formula	symmetry	functional	mixing energy relative to Pt and Au in the Fm-3m structure [meV per atom]
PtAu	P4/mmm, #123	EAM (force field)	47.12